First-principles data

When a Mg-for-Na substitution (site 1 of 2) in Na2Te2O7 [#74] (1/8 substitution) is calculated with MACE-MPA-0+D3(BJ) (machine-learned potential), the substitution energy is -2.2 eV.
When an Y-for-Zr substitution in ZrPtGa [#190] (1/12 substitution) is calculated with DFT (PBEsol), the substitution energy is -0.1 eV.
When an As-for-Sn substitution in L12 Ni3Sn [#221] (1/8 substitution) is calculated with r2SCAN meta-GGA, the substitution energy is 0.0 eV.
We ran HSE06+D3(BJ) on a Br-for-Se substitution (next to 3 Ta) in ZrTaSe4 [#164] (1/16 substitution) and found that its substitution energy is -0.5 eV.
We ran SOGGA on a Sn-for-Bi substitution in Cs4Au2AsBi [#38] (1/4 substitution) (remark: doubtful: it includes the strain energy of another functional's geometry) and found that its substitution energy is 0.7 eV.
We ran r2SCAN meta-GGA on an Al-for-In substitution in PdIn [#221] (1/16 substitution) and found that its substitution energy is -0.4 eV.
When a Cd-for-Sb substitution (site 3 of 3) in Mo2Sb3 [#12] (1/18 substitution) is calculated with DFT (PBEsol), the substitution energy is 1.0 eV.
We ran DFT (PBEsol) on a Sn-for-In substitution (11-fold site) in Cu2In3 [#164] (1/18 substitution) and found that its substitution energy is 0.1 eV.
We ran HSE06 hybrid DFT on a Pd-for-Ru substitution (next to 8 Ru and 4 Ti) in TiTaRu6 [#123] (1/24 substitution) and found that its substitution energy is -0.1 eV.
We ran r2SCAN+rVV10 on a Zn-for-Pt substitution in Pt2NiAl3 [#115] (1/8 substitution) (remark: doubtful: it includes the strain energy of another functional's geometry) and found that its substitution energy is 2.3 eV.
We ran r2SCAN+SOC on an In-for-Al substitution in Pd2CuAl4 [#123] (1/16 substitution) and found that its substitution energy is 0.8 eV.
We ran r2SCAN meta-GGA on a Ga-for-Zn substitution (site 1 of 2) in HfAu5Zn4 [#123] (1/16 substitution) and found that its substitution energy is 0.3 eV.
We ran HSE06 hybrid DFT on an In-for-vanadium substitution in Ba2VS4 [#11] (1/4 substitution) (remark: doubtful: the cell isn't fully relaxed) and found that its substitution energy is 1.8 eV.
We ran r2SCAN meta-GGA on a Sn-for-In substitution in TiIrRhIn [#119] (1/8 substitution) and found that its substitution energy is 0.0 eV.
When a Sn-for-P substitution (4-fold site) in Sr2Zn2P3 [#2] (1/12 substitution) is calculated with PBEsol+D3 (remark: doubtful: it includes the strain energy of another functional's geometry), the substitution energy is 2.0 eV.
We ran r2SCAN+rVV10 on a Cr-for-Si substitution in zinc silicate phase II (1/4 substitution) and found that its substitution energy is 3.4 eV.